Formula	Space group	System	Theory	CBM depth below vacuum [eV]	experimental value
Zn2SSe	P63mc	(10-10) slab, 6.8 Å slab	PBE+D3	4.08	-
α-quartz SiO2	P3121	(0001) surface, 7.4 Å film	PW91	4.52	SiO2 (phase not stated): electron affinity = 0.9 eV
β-tin(IV) nitride	P63/m	(0001) slab, 6.9 Å slab	PBE+D3	5.53	-
orthorhombic CsPbBr3	Pnma	(010) surface, 4.7 Å film	HSE06@PBE	2.35	-